Simulation summary

We ran PET-OMAD-S (machine-learned potential) on a Ge substitutional on As (GeAs) in As1 In3 Sb2 (No. 164) (1 out of 4) and found that its energy of substitution is 0.5 eV.
We ran PET-OMat-S+D3(BJ) (machine-learned potential) on Cr1 Mo1 O5 S1 (No. 6) and found that its lowest Γ-point phonon frequency excluding acoustic modes (imaginary reported as negative) is 44.32 1/cm.
We ran DFT (r2SCAN) on a (110)-oriented surface of Pt1 Y2 Zn1 (No. 123) (10.1 Å thick film) and found that its surface formation energy is 1.2 J m-2.
We ran HSEsol on Ti substituting for Sb (site 2 of 3) in a sheet of BiSb3Se2Te4 (1 in 6) (remark: doubtful) and found that its EA is 4.5 eV.
When VTaNbC3 (P3m1) is calculated with WC, the electronic DOS in a window of about ±0.4 eV centered on the Fermi energy is 0.435 states/eV per atom.
When hexagonal diamond Si (P63/mmc) is calculated with GLLB-SC, the calculated lowest direct band-gap energy E_dir is 1.566 eV. Measurements on Si (diamond, Fd-3m) find a smallest direct gap of 3.4 eV (approximate).
When a (110)-oriented surface of Al1 Ga1 N2 (No. 123) (12.4 Å thick film) is calculated with PBE+D3(BJ), the EA is 3.4 eV.
We ran DFT (r2SCAN) on the (100) surface of LaBC (I4mm) (6.0 Å film) and found that its surface formation energy is 1.3 J m-2.
We ran DFT (PBE) on a (001)-oriented surface of α-PbO2-type germania (No. 60) (7.2 Å thick film) and found that its IP is 7.6 eV.
We ran PBE+D3(BJ) on a (11-20)-oriented surface of C1 Ge2 Si1 (No. 160) (5.3 Å thick film) and found that its work function φ is 4.5 eV.
When a (001)-oriented surface of Al2 O5 Si1 (No. 63) (13.6 Å thick film) is calculated with DFT (PBEsol), the surface formation energy is 1.5 J m-2.
We ran HSE06@PBE on Ge3 N4 O2 Si1 (No. 1) and found that its calculated largest eigenvalue gap in the neighborhood of the Fermi level is 4.613 eV and its calculated HOMO-LUMO gap is 4.613 eV.
We ran revPBE on monoclinic hafnia (No. 14) and found that its calculated electronic band gap is 4.0 eV. Experiment gives HfO2 (P21/c) a band gap of 5.8 eV (monoclinic).
When a 2D sheet of boron nitride (No. 187) (2 ML) is calculated with DFT (r2SCAN) (remark: doubtful), the IP is 6.1 eV.
We ran DFT (r2SCAN) on a (11-20)-oriented surface of Co2 Ir1 (No. 164) (6.6 Å thick film) and found that its work function φ is 4.6 eV.
We ran HSE06@PBE on a (11-20)-oriented surface of Cd2 Mg1 Te3 (No. 156) (4.7 Å thick film) and found that its calculated electronic band gap is 2.9 eV.
We ran rVV10 on a sheet of ThTe2I2 (C2/m) (3 layers) and found that its IP is 5.5 eV.
When the (10-10) surface of 2H-SiC (P63mc) (8.0 Å film, hydrogen-capped) is calculated with PBE0@PBE, the IP is 6.0 eV.
When Mg substituting for In in AgInTe2 (R-3m) (1 in 7) is calculated with MACE-MPA-0 (machine-learned potential), the energy of substitution is -0.7 eV.
We ran DFT (r2SCAN) on a (100)-oriented surface of Al2 N5 Sc3 (No. 12) (13.9 Å thick film) and found that its EA is 3.3 eV.
When a neutral H interstitial in PtTl2 (I4/mcm) (24-atom cell, Tl-rich) is calculated with DFT (r2SCAN), the formation energy E_f is 0.4 eV.
We ran r²SCAN+D3(BJ) on a Pb substitutional on Al (PbAl) in Al1 In1 N2 (No. 160) (1 out of 7) (remark: doubtful) and found that its net spin magnetic moment per cell is 0.926 Bohr magnetons.
When a (11-20)-oriented surface of Cd1 Cu1 Se2 (No. 160) (8.0 Å thick film) is calculated with DFT (PBEsol), the work function φ is 5.5 eV.
When As1 Br1 Ta1 (No. 160) is calculated with PBE+rVV10L, the electronic DOS in a window of about ±0.2 eV centered on the Fermi energy is 0.959 states/eV per atom and the average Fermi velocity is 2.100 10⁵ m/s.